CdIn2S4 (Fd-3m) by optB88-vdW → lattice constant a 10.990 Å [expt.: a = 10.819 Å (spinel)]
CaI2 (P-3m1), on the r2SCAN+rVV10 structure by G0W0 from r2SCAN → calculated least direct gap 6.78 eV
Tl2SeO4 (Pnma) by r2SCAN+rVV10 → formation energy -0.93 eV per atom [expt.: formation enthalpy = -635.8 kJ/mol (298.15 K, solubility measurements)]
rutile MnF2 (P42/mnm) by rev-vdW-DF2 → spin moment of Mn 4.14 μB [expt.: ordered moment = 5 μB (rutile, for Mn)]